Computed values

a SrHg(110)/HfMo2(110) stack was studied in r2SCAN+rVV10, where its work of separation equals 2.51 J/m², its shortest nearest-neighbour distance across the interface equals 2.86 Å and its work function difference (film minus the substrate) equals -1.13 eV. HfO2(001) (tetragonal zirconia structure) covered by Ag(001) was studied in r2SCAN+rVV10 with HSE06 band edges, where its Schottky barrier to the conduction band equals 1.52 eV. interstitial Cu at the Si0.5Ge0.5/Si(110) interface (1.19×10¹⁴ cm⁻²) was studied in DFT (r2SCAN) (remark: the alloy is an ordered stand-in), where its segregation energy relative to bulk silicon equals 0.01 eV, its interfacial segregation energy relative to bulk Si0.5Ge0.5 equals -0.20 eV and its relative solute energy in bulk Si0.5Ge0.5 (solute in bulk Si taken as zero) equals 0.21 eV. Within DFT (r2SCAN), WGe2/AlAs(110) is found to have a γ_int of 1.16 J/m². Within DFT (r2SCAN), ZnZr on amorphous Al2O3 (remark: a learned potential made the glass; this method failed a lab check: effective work function on HfO₂) is found to have an eWF of 3.767 eV. the Ge(110)/cubic CdS(110) interface was studied in hybrid DFT (HSE06), where its hole barrier from the film into the substrate equals 1.83 eV. Experimentally, the interface of Ge with CdS has a valence band offset of 1.75 eV (in size). Within r2SCAN+rVV10, a Sc5Si3(10-10)/NdSF(001) stack is found to have a shortest nearest-neighbour distance across the interface of 2.46 Å and a dipole potential step across the interface of -1.38 eV. Within a dielectric-dependent hybrid+SOC, the junction between SrHfxSn1−xO3 (x = 0.75) and SrZrxSn1−xO3 (x = 0.75), strained to SrHf0.75Sn0.25O3 (001) (remark: this method failed a lab check: barrier for electrons) is found to have an electron barrier from the first layer into the second layer of -0.346 eV. Within DFT (r2SCAN), a crystalline W3MoC4/amorphous ZrO2 gate stack (remark: a learned potential made the glass) is found to have a separated-electrode WF of 4.111 eV and an unrelaxed W_ad of 1.790 J/m². HfGe2(010)/GaSb(100) was studied in r2SCAN+rVV10 with HSE06 band edges (remark: this method failed a lab check: a barrier's change between two metals on one substrate), where its Schottky barrier to the conduction band equals 0.41 eV and its Schottky barrier to the valence band equals 0.20 eV. Within r2SCAN+rVV10, monolayer PdSe2 on Ta(100) (remark: the sheet didn't stay whole) is found to have a work per unit area to rigidly separate the interface of 6.418 J/m², an equilibrium interlayer distance d_eq of 1.585 Å, a WF of the contact of 3.881 eV and a vacuum level (VL) shift due to the added sheet of 1.368 eV. Within r2SCAN+rVV10, a La2SiO5(100)/Fe(110) stack (remark: this method missed its lab check) is found to have an out-of-plane electronic dielectric constant of the film of 3.68. Within DFT (r2SCAN), a CaNb/amorphous HfSiO4 gate stack (remark: a learned potential made the glass; this method failed a lab check: effective work function on HfO₂) is found to have an eWF of 3.649 eV. Within r2SCAN+rVV10, the ZnSnSb2(100)/CuAlTe2(001) interface, coincidence cell 2 (remark: not checked against measurements) is found to have a hole barrier from the film into the substrate of 0.12 eV and an electron barrier from the substrate into the film of -1.38 eV. Within DFT (r2SCAN), LaC2/SiGe(001) is found to have a γ_int of -0.12 J/m². amorphous Ge0.7B0.3O1.85/Si was studied in dielectric-dependent PBE0 (remark: a learned potential made the glass; this method failed its lab check), where its calculated insulator band gap equals 7.677 eV.